Within r²SCAN+rVV10, Zn2Be8Se7S3(1 0 -1) surface (P1) is found to have a surface energy σ of 0.65 J/m².
Within r²SCAN+U, TiSnO4 (Pmma) is found to have a cell volume per atom of 12.6 Å³ per atom.
Ta2C (Cmce) was studied in r2SCAN, where its modulus of rigidity (G) equals 116 GPa and its modulus of elasticity equals 304 GPa.
KNb3O8 (Cmmm) was studied in HSE06, where its computed VBM–CBM gap equals 2.89 eV. As measured, KNb3O8 (Cmcm) has an optical gap of 3.06 eV (solid-state synthesis, photocatalyst powder).
Within r2SCAN, Ba2ZnN2 (I4/mmm) is found to have a formation energy from the elements of -0.61 eV atom⁻¹.
Within HSE06, BSe (R-3m) is found to have a formation energy from the elements of -0.23 eV atom⁻¹.
HfZr2N4 (I-42d) was studied in r2SCAN, where its B0 equals 202 GPa.
Within HSE06, BaAlGeN3 (Pmn21) is found to have a total magnetic moment per atom of 0.00 μ_B/atom.
Ta4NbRe5(10-17) surface (R-3m) was studied in r2SCAN, where its electron work function equals 4.46 eV.
TaW4(1 1 2) surface (I4/mmm) was studied in r2SCAN, where its electron work function equals 4.41 eV.
Within DD-RSH-CAM with spin-orbit coupling, B2AsP (Pna2_1) is found to have a computed VBM–CBM gap of 1.77 eV.
RbGaH3 (P-1) was studied in r2SCAN, where its B0 equals 10 GPa.
Within r2SCAN, LuAlO3 (Ia-3) is found to have a formation energy from the elements of -3.57 eV atom⁻¹.
Within r2SCAN, MnAlB (Cmcm) is found to have a maximum local moment m_max of 2.38 μB, a net magnetization of 0.00 T, an absolute spin polarisation at the Fermi level of 0.00 % and an E(lowest non-FM order) − E(FM) of -98 meV per magnetic atom.
Within HSE06, AgCd2GaTe4 (I-42m) is found to have a computed VBM–CBM gap of 1.41 eV.
Rh3GaAs2(0 3 1) surface (Pnma) was studied in RPBE, where its RPBE adsorption energy of C equals 2.94 eV.
rock salt NbC was studied in r²SCAN+rVV10, where its B0 equals 317 GPa. Experiment gives it a bulk modulus of 320 GPa (298 K, isothermal).
La2GeS (R-3m) was studied in r²SCAN+rVV10, where its modulus of rigidity (G) equals 37 GPa and its modulus of elasticity equals 93 GPa.
A neutral missing germanium atom (V_Ge) in Cr2GeC MAX phase was studied in r2SCAN, where its vacancy-induced Δμ_tot equals 7.66 μB.
Within r2SCAN, TiNiSi (P-62m) is found to have a modulus of rigidity (G) of 109 GPa and a modulus of elasticity of 274 GPa.
YAsTe (Pnma) was studied in r²SCAN+rVV10, where its cell volume per atom equals 25.1 Å³ per atom.
Within derived from HSE06, and from a hydrogen-like model (on r²SCAN's band mass), and from the study of a defect (r²SCAN, against HSE06's band edges), Zn on Cu's site in CuGaHfS4 (P4122) is found to have an ionized donor formation energy with the Fermi level at the conduction band minimum of 0.39 eV.
Ba4CaSiOTe2 (I4/mcm) (face: (0 0 1)) was studied in r²SCAN+rVV10, with faces that a learned potential relaxed and DFT didn't, where its nanoparticle formation energy ΔEf at a size of 5 nm, using slab models relaxed only with a machine-learned interatomic potential equals -1.509 eV atom⁻¹.
Within HSE06, CsBaSr2Mg7Al9N16 (P1) is found to have a computed VBM–CBM gap of 3.59 eV.